Calculated properties

1. Cu2HgSiSe2Te2 (Fmm2), Ga substituting for Hg, 1 in 4: r²SCAN lattice constant a 8.506 Å, lattice parameter b 8.436 Å, cell parameter along the c axis 11.22 Å, doped-site bond distance d_avg, averaged over the 4 nearest neighbours 2.710 Å, relative change in mean atomic volume -0.495 %
2. trigonal Mg2ZnAs2 (#156), Ag_Mg (6-fold site), substituted fraction x = 1/12: r²SCAN lattice constant a 4.137 Å, cell parameter along the c axis 6.765 Å, doped-site bond distance d_avg, averaged over the 6 nearest neighbours 2.931 Å, relative change in mean atomic volume 0.466 %
3. cubic CaPtSi (#198): r²SCAN lattice constant a 6.344 Å, volumetric mass density 6.847 g/cm³, mean nearest-neighbour (NN) spacing 2.598 Å, minimum nearest-neighbour distance 2.311 Å [measured: a = 6.32 Å (LaIrSi type)]
4. monoclinic Ti3CuGa3 (#12): r²SCAN lattice constant a 10.29 Å, lattice parameter b 3.114 Å, cell parameter along the c axis 14.04 Å, volumetric mass density 6.444 g/cm³, mean nearest-neighbour (NN) spacing 2.528 Å, lattice angle β of the conventional cell 107.6 deg
5. hexagonal TiVInC (#186): GGA-PBEsol lattice constant a 3.048 Å, cell parameter along the c axis 13.71 Å, volumetric mass density 6.793 g/cm³, mean nearest-neighbour (NN) spacing 2.263 Å, minimum nearest-neighbour distance 2.033 Å
6. monoclinic InAlSb2 (#8): GGA-PBEsol lattice constant a 6.342 Å, lattice parameter b 5.688 Å, cell parameter along the c axis 6.265 Å, volumetric mass density 6.449 g/cm³, mean nearest-neighbour (NN) spacing 2.831 Å, lattice angle β of the conventional cell 118.6 deg
7. tetragonal Ti2NbAl5 (#139), In_Al (next to 8 Al and 4 Nb), substituted fraction x = 1/25: r²SCAN lattice constant a 3.955 Å, cell parameter along the c axis 16.41 Å, doped-site bond distance d_avg, averaged over the 12 nearest neighbours 2.900 Å, relative change in mean atomic volume 1.140 %
8. cubic ZrRh2Cu (#225), Ni_Cu, substituted fraction x = 1/8: r²SCAN lattice constant a 6.215 Å, doped-site bond distance d_avg, averaged over the 8 nearest neighbours 2.662 Å, relative change in mean atomic volume -0.071 %
9. Sc3CoCu2 (P4/mmm): r²SCAN lattice constant a 3.200 Å, cell parameter along the c axis 9.668 Å, volumetric mass density 5.384 g/cm³, mean nearest-neighbour (NN) spacing 2.766 Å, minimum nearest-neighbour distance 2.730 Å
10. tetragonal HfTiTaPd (#99), W_Ti, substituted fraction x = 1/8: r²SCAN lattice constant a 3.250 Å, cell parameter along the c axis 6.672 Å, doped-site bond distance d_avg, averaged over the 8 nearest neighbours 2.792 Å, relative change in mean atomic volume -0.131 %
11. tetragonal PH4I (#129), Sb_P, substituted fraction x = 1/8: r2SCAN+D3(BJ) lattice constant a 6.291 Å, cell parameter along the c axis 4.674 Å, doped-site bond distance d_avg, averaged over the 4 nearest neighbours 1.688 Å, relative change in mean atomic volume 2.158 %
12. rhombohedral GeBi2Te4 (#166), Hg_Bi, 12.5% Hg doping: r2SCAN+rVV10 lattice constant a 4.318 Å, cell parameter along the c axis 41.79 Å, doped-site bond distance d_avg, averaged over the 6 nearest neighbours 3.340 Å, relative change in mean atomic volume -1.137 %